At the r2SCAN level, a scandium atom occupying a copper lattice site in CuAl₂ (copper dialuminide) in I4/mcm shows an atomic magnetic moment of scandium of 0 μ_B, a V_rel of 18.7 Å³, a closest Sc-Cu contact of 2.55 Å and a closest Sc-Al contact of 2.63 Å.